amorphous gallium-zinc oxide (5:1 Ga:Zn), Ga atom (neighbours O at 1.81, 1.84 and 1.86 Å; nearest metal Ga at 2.84 Å; 1.73 Å from the defect) with the most spin in its sphere at an O vacancy (charge +1; the missing O was bonded to 3 Ga; nearest metals Ga at 1.7 Å, Ga at 1.7 Å, Ga at 1.9 Å, Ga at 3.2 Å and Zn at 3.3 Å); LAK on r2SCAN geometries (remark: a learned potential made the glass; this form is never the stable one in HSE06); net s spin on the atom (in its PAW sphere): 0.090 electrons; net p spin on the atom (in its PAW sphere): 0.098 electrons; net d spin on the atom (in its PAW sphere): 0.008 electrons
amorphous gallium-zinc oxide (1:1 Ga:Zn), H atom (neighbours Ga at 1.59 Å (which has 4 O), Zn at 1.91 Å (3 O); nearest O at 2.83 and 2.83 Å) at an O vacancy holding one H (charge 0; as H on metal; the missing O was bonded to 2 Ga and 1 Zn; nearest metals Ga at 1.9 Å, Ga at 1.9 Å, Zn at 2.0 Å, Ga at 3.6 Å and Ga at 3.6 Å); r2SCAN (remark: a learned potential made the glass; it may ionize in a larger cell; this form is never the stable one in HSE06); net s spin on the atom (in its PAW sphere): 0.013 electrons
amorphous mixed oxide of indium, gallium and zinc in the atomic proportions 1:1:2, In atom (neighbours O at 2.05, 2.09, 2.14 and 2.21 Å; nearest metal In at 3.06 Å; 2.27 Å from the defect) at an O vacancy (charge +1; the missing O was bonded to 2 In and 2 Zn; nearest metals Zn at 2.0 Å, In at 2.1 Å, In at 2.3 Å, Zn at 2.5 Å and In at 3.2 Å); LAK on r2SCAN geometries (remark: a learned potential made the glass; this form is never the stable one in HSE06); net s spin on the atom (in its PAW sphere): 0.021 electrons; net p spin on the atom (in its PAW sphere): 0.010 electrons; net d spin on the atom (in its PAW sphere): 0.004 electrons
amorphous gallium-zinc oxide (1:5 Ga:Zn), Zn atom (neighbours O at 1.83, 1.93 and 2.02 Å; nearest metal Zn at 2.80 Å; 3.68 Å from the defect) at an O vacancy holding one H (charge 0; as H on metal; the missing O was bonded to 4 Zn; nearest metals Zn at 1.7 Å, Zn at 2.1 Å, Zn at 2.2 Å, Zn at 2.7 Å and Ga at 3.2 Å); r2SCAN (remark: a learned potential made the glass; it may ionize in a larger cell; this form is never the stable one in HSE06); net s spin on the atom (in its PAW sphere): 0.007 electrons; net p spin on the atom (in its PAW sphere): 0.003 electrons; net d spin on the atom (in its PAW sphere): -0.001 electrons
amorphous mixed oxide of indium, gallium and zinc in the atomic proportions 3:1:1, O atom (neighbours In at 2.04 Å (which has 4 O), In at 2.20 Å (5 O), In at 2.36 Å (5 O), In at 2.47 Å (6 O); 2.14 Å from the defect) at an O vacancy (charge +1; the missing O was bonded to 2 In and 1 Ga; nearest metals In at 1.7 Å, Ga at 2.0 Å, In at 2.3 Å, In at 3.0 Å and In at 3.4 Å); LAK on r2SCAN geometries (remark: a learned potential made the glass; it may ionize in a larger cell; this form is never the stable one in HSE06); net s spin on the atom (in its PAW sphere): 0.007 electrons; net p spin on the atom (in its PAW sphere): 0.047 electrons
amorphous indium-zinc oxide (1:2 In:Zn), In atom (neighbours O at 2.05, 2.12, 2.14, 2.27 and 2.49 Å; nearest metal In at 3.16 Å; 4.11 Å from the defect) at interstitial H (charge 0; as H on metal; nearest metals Zn at 1.7 Å, Zn at 1.8 Å, In at 2.3 Å, In at 2.7 Å and Zn at 3.5 Å); r2SCAN (remark: a learned potential made the glass; this form is never the stable one in HSE06); net s spin on the atom (in its PAW sphere): 0.002 electrons; net p spin on the atom (in its PAW sphere): 0.002 electrons; net d spin on the atom (in its PAW sphere): 0.001 electrons
amorphous In-Ga-Zn oxide (In:Ga:Zn = 3:1:2), In atom (neighbours O at 2.04, 2.07, 2.07, 2.19 and 2.39 Å; nearest metal Ga at 2.89 Å; 4.41 Å from the defect) at an O vacancy holding two H (charge +1; as two H on metals; the missing O was bonded to 2 In, 1 Ga and 1 Zn; nearest metals In at 2.1 Å, In at 2.1 Å, Ga at 2.3 Å, Zn at 2.8 Å and Ga at 3.3 Å); r2SCAN (remark: a learned potential made the glass; this form is never the stable one in HSE06); net s spin on the atom (in its PAW sphere): 0.002 electrons; net p spin on the atom (in its PAW sphere): 0.004 electrons; net d spin on the atom (in its PAW sphere): 0.001 electrons
amorphous In-Zn oxide (In:Zn = 1:3), Zn atom (neighbours O at 1.85, 1.87 and 2.24 Å; nearest metal Zn at 2.67 Å; 2.44 Å from the defect) at an O vacancy (charge +1; the missing O was bonded to 2 In and 2 Zn; nearest metals In at 2.0 Å, Zn at 2.4 Å, In at 2.5 Å, Zn at 2.7 Å and Zn at 2.8 Å); LAK on r2SCAN geometries (remark: a learned potential made the glass; it may ionize in a larger cell; this form is never the stable one in HSE06); net s spin on the atom (in its PAW sphere): 0.009 electrons; net p spin on the atom (in its PAW sphere): 0.020 electrons; net d spin on the atom (in its PAW sphere): 0.019 electrons
amorphous InGaZnO4 generated with a cooling rate of 270 K/ps, In atom (neighbours O at 2.16, 2.17, 2.18, 2.18 and 2.24 Å; nearest metal Ga at 2.87 Å; 2.14 Å from the defect) at an O vacancy (charge +1; the missing O was bonded to 3 In and 1 Ga; nearest metals In at 1.5 Å, In at 2.1 Å, In at 2.4 Å, Ga at 2.8 Å and In at 3.6 Å); LAK on r2SCAN geometries (remark: a learned potential made the glass; this form is never the stable one in HSE06); net s spin on the atom (in its PAW sphere): 0.072 electrons; net p spin on the atom (in its PAW sphere): 0.063 electrons; net d spin on the atom (in its PAW sphere): 0.006 electrons
amorphous mixed oxide of indium, gallium and zinc in the atomic proportions 1:2:1, In atom (neighbours O at 2.03, 2.06, 2.08 and 2.12 Å; nearest metal Zn at 3.11 Å; 2.55 Å from the defect) at an O vacancy (charge +1; the missing O was bonded to 1 In, 1 Ga and 1 Zn; nearest metals Ga at 1.9 Å, Zn at 2.3 Å, In at 2.5 Å, Ga at 3.2 Å and Zn at 3.2 Å); r2SCAN (remark: a learned potential made the glass; this form is never the stable one in HSE06); net s spin on the atom (in its PAW sphere): 0.009 electrons; net p spin on the atom (in its PAW sphere): 0.003 electrons; net d spin on the atom (in its PAW sphere): 0.001 electrons
amorphous indium-gallium oxide (1:1 In:Ga), O atom (neighbours Ga at 1.89 Å (which has 4 O), Ga at 1.91 Å (3 O), Ga at 2.02 Å (5 O); 3.48 Å from the defect) at an O vacancy (charge +1; the missing O was bonded to 3 Ga; nearest metals Ga at 2.0 Å, Ga at 2.0 Å, Ga at 2.4 Å, In at 3.4 Å and Ga at 3.7 Å); LAK on r2SCAN geometries (remark: a learned potential made the glass; it may ionize in a larger cell; this form is never the stable one in HSE06); net s spin on the atom (in its PAW sphere): 0.006 electrons; net p spin on the atom (in its PAW sphere): 0.042 electrons
amorphous mixed oxide of indium, gallium and zinc in the atomic proportions 2:3:1, O atom (neighbours Ga at 1.85 Å (which has 4 O), Ga at 2.01 Å (5 O), In at 2.15 Å (6 O); 2.48 Å from the defect) at an O vacancy holding one H (charge 0; as H on metal; the missing O was bonded to 1 In and 2 Ga; nearest metals In at 1.8 Å, Ga at 1.9 Å, Ga at 2.4 Å, Zn at 2.8 Å and In at 3.0 Å); LAK on r2SCAN geometries (remark: a learned potential made the glass; this form is never the stable one in HSE06); net s spin on the atom (in its PAW sphere): 0.003 electrons; net p spin on the atom (in its PAW sphere): 0.037 electrons
amorphous mixed oxide of indium, gallium and zinc in the atomic proportions 1:4:1, In atom (neighbours O at 2.09, 2.14, 2.15, 2.17, 2.21 and 2.27 Å; nearest metal Ga at 3.00 Å; 5.32 Å from the defect) at an O vacancy holding one H (charge 0; as H on metal; the missing O was bonded to 2 Ga and 1 Zn; nearest metals Ga at 1.8 Å, Ga at 2.0 Å, Zn at 2.1 Å, Ga at 2.9 Å and Ga at 3.6 Å); LAK on r2SCAN geometries (remark: a learned potential made the glass; it may ionize in a larger cell; this form is never the stable one in HSE06); net s spin on the atom (in its PAW sphere): 0.004 electrons; net p spin on the atom (in its PAW sphere): 0.001 electrons; net d spin on the atom (in its PAW sphere): 0.001 electrons
amorphous mixed oxide of indium, gallium and zinc in the atomic proportions 4:2:3, In atom (neighbours O at 2.08, 2.12, 2.24, 2.26, 2.27 and 2.35 Å; nearest metal In at 2.89 Å; 5.55 Å from the defect) at an O vacancy holding one H (charge 0; as H on metal; the missing O was bonded to 2 In and 1 Zn; nearest metals In at 1.8 Å, Zn at 2.0 Å, In at 2.2 Å, In at 3.5 Å and Ga at 3.5 Å); HSE06 on r2SCAN geometries (remark: a learned potential made the glass; it may ionize in a larger cell; this form is never the stable one in HSE06); net s spin on the atom (in its PAW sphere): 0.002 electrons; net p spin on the atom (in its PAW sphere): 0.001 electrons; net d spin on the atom (in its PAW sphere): 0.001 electrons
amorphous mixed oxide of indium, gallium and zinc in the atomic proportions 5:1:3, O atom (neighbours Ga at 1.92 Å (which has 4 O), Zn at 2.16 Å (5 O), In at 2.24 Å (6 O), In at 2.28 Å (6 O); 2.48 Å from the defect) at interstitial H (charge 0; as H on metal; nearest metals Zn at 1.7 Å, In at 2.7 Å, In at 2.9 Å, Zn at 2.9 Å and In at 3.5 Å); HSE06 on r2SCAN geometries (remark: a learned potential made the glass; the structure isn't a minimum in HSE06; this form is never the stable one in HSE06); net s spin on the atom (in its PAW sphere): 0.006 electrons; net p spin on the atom (in its PAW sphere): 0.071 electrons
amorphous In-Ga oxide (In:Ga = 1:2), Ga atom (neighbours O at 1.86, 1.86 and 1.88 Å; nearest metal Ga at 2.76 Å; 1.92 Å from the defect) with the most spin in its sphere at an O vacancy (charge +1; the missing O was bonded to 4 Ga; nearest metals Ga at 1.9 Å, Ga at 2.3 Å, Ga at 2.3 Å, Ga at 2.4 Å and Ga at 3.2 Å); HSE06 on r2SCAN geometries (remark: a learned potential made the glass; this form is never the stable one in HSE06); net s spin on the atom (in its PAW sphere): 0.109 electrons; net p spin on the atom (in its PAW sphere): 0.125 electrons; net d spin on the atom (in its PAW sphere): 0.011 electrons
amorphous gallium-zinc oxide (1:2 Ga:Zn), O atom (neighbours Ga at 1.86 Å (which has 4 O), Zn at 1.96 Å (4 O), Zn at 1.97 Å (4 O), Zn at 2.49 Å (5 O); 2.42 Å from the defect) at an O vacancy (charge +1; the missing O was bonded to 2 Ga and 1 Zn; nearest metals Zn at 1.8 Å, Ga at 1.9 Å, Ga at 2.3 Å, Zn at 2.8 Å and Ga at 3.4 Å); LAK on r2SCAN geometries (remark: a learned potential made the glass; it may ionize in a larger cell; this form is never the stable one in HSE06); net s spin on the atom (in its PAW sphere): 0.011 electrons; net p spin on the atom (in its PAW sphere): 0.086 electrons
amorphous mixed oxide of indium, gallium and zinc in the atomic proportions 5:1:6, O atom (neighbours Zn at 1.93 Å (which has 4 O), Zn at 1.94 Å (4 O), In at 2.17 Å (5 O), In at 2.44 Å (6 O); 2.37 Å from the defect) at interstitial H (charge 0; as H on metal; nearest metals Zn at 1.8 Å, Zn at 1.8 Å, In at 2.1 Å, Zn at 2.9 Å and In at 3.5 Å); HSE06 on r2SCAN geometries (remark: a learned potential made the glass; the structure isn't a minimum in HSE06; this form is never the stable one in HSE06); net s spin on the atom (in its PAW sphere): 0.004 electrons; net p spin on the atom (in its PAW sphere): 0.127 electrons
amorphous indium-gallium oxide (2:1 In:Ga), O atom (neighbours Ga at 1.97 Å (which has 5 O), In at 2.09 Å (6 O), In at 2.10 Å (5 O); 3.15 Å from the defect) at an O vacancy (charge +1; the missing O was bonded to 3 In; nearest metals In at 1.9 Å, In at 2.1 Å, In at 2.3 Å, In at 3.4 Å and In at 3.4 Å); LAK on r2SCAN geometries (remark: a learned potential made the glass; this form is never the stable one in HSE06); net s spin on the atom (in its PAW sphere): 0.006 electrons; net p spin on the atom (in its PAW sphere): 0.070 electrons
amorphous In-Zn oxide (In:Zn = 1:1), In atom (neighbours O at 2.15, 2.16, 2.20, 2.25, 2.25 and 2.27 Å; nearest metal Zn at 3.02 Å; 3.97 Å from the defect) at interstitial H (charge 0; as H on metal; nearest metals Zn at 1.6 Å, Zn at 1.9 Å, In at 2.4 Å, Zn at 3.1 Å and Zn at 3.2 Å); r2SCAN (remark: a learned potential made the glass; the structure isn't a minimum in HSE06; this form is never the stable one in HSE06); net s spin on the atom (in its PAW sphere): -0.001 electrons; net p spin on the atom (in its PAW sphere): -0.001 electrons; net d spin on the atom (in its PAW sphere): 0.001 electrons
amorphous mixed oxide of indium, gallium and zinc in the atomic proportions 1:3:6, Zn atom (neighbours O at 1.89, 1.91, 2.12 and 2.15 Å; H at 1.71 Å; nearest metal Ga at 2.85 Å; 1.71 Å from the defect) at interstitial H (charge 0; as H on metal; nearest metals Zn at 1.7 Å, Zn at 1.7 Å, Ga at 2.5 Å, Zn at 2.9 Å and In at 3.4 Å); r2SCAN (remark: a learned potential made the glass; the structure isn't a minimum in HSE06; this form is never the stable one in HSE06); net s spin on the atom (in its PAW sphere): -0.012 electrons; net p spin on the atom (in its PAW sphere): 0.005 electrons; net d spin on the atom (in its PAW sphere): 0.082 electrons
amorphous mixed oxide of indium, gallium and zinc in the atomic proportions 3:2:1, H atom (neighbours In at 2.45 Å (which has 4 O); nearest O at 2.40 and 2.61 Å; H at 0.766 Å) at an O vacancy holding two H (charge +1; as H2; the missing O was bonded to 2 In, 1 Ga and 1 Zn; nearest metals Ga at 2.0 Å, Zn at 2.6 Å, In at 2.8 Å, In at 3.1 Å and In at 3.6 Å); LAK on r2SCAN geometries (remark: a learned potential made the glass; it may ionize in a larger cell; this form is never the stable one in HSE06); net s spin on the atom (in its PAW sphere): 0.035 electrons
amorphous mixed oxide of indium, gallium and zinc in the atomic proportions 1:3:2, O atom (neighbours Ga at 1.92 Å (which has 4 O), Zn at 2.00 Å (4 O), In at 2.17 Å (4 O), Zn at 2.19 Å (4 O); 3.05 Å from the defect) at an O vacancy (charge +1; the missing O was bonded to 2 In and 1 Ga; nearest metals In at 1.6 Å, In at 2.3 Å, Ga at 2.8 Å, Zn at 3.3 Å and Ga at 3.4 Å); r2SCAN (remark: a learned potential made the glass; this form is never the stable one in HSE06); net s spin on the atom (in its PAW sphere): 0.004 electrons; net p spin on the atom (in its PAW sphere): 0.033 electrons
amorphous gallium-zinc oxide (2:1 Ga:Zn), Ga atom (neighbours O at 1.80, 1.81, 1.87 and 1.95 Å; nearest metal Ga at 3.10 Å; 3.39 Å from the defect) at interstitial H (charge 0; as H on metal; nearest metals Zn at 1.7 Å, Zn at 2.8 Å, Ga at 3.2 Å, Ga at 3.3 Å and Ga at 3.4 Å); r2SCAN (remark: a learned potential made the glass; this form is never the stable one in HSE06); net s spin on the atom (in its PAW sphere): -0.001 electrons; net p spin on the atom (in its PAW sphere): -0.001 electrons; net d spin on the atom (in its PAW sphere): 0.000 electrons
amorphous Ga2O3, Ga atom (neighbours O at 1.85, 1.87 and 1.87 Å; nearest metal Ga at 2.66 Å; 1.19 Å from the defect) with the most spin in its sphere at an O vacancy holding one H (charge 0; as H on metal; the missing O was bonded to 3 Ga; nearest metals Ga at 1.2 Å, Ga at 1.8 Å, Ga at 2.5 Å, Ga at 3.1 Å and Ga at 3.2 Å); r2SCAN (remark: a learned potential made the glass; this form is never the stable one in HSE06); net s spin on the atom (in its PAW sphere): 0.118 electrons; net p spin on the atom (in its PAW sphere): 0.125 electrons; net d spin on the atom (in its PAW sphere): 0.009 electrons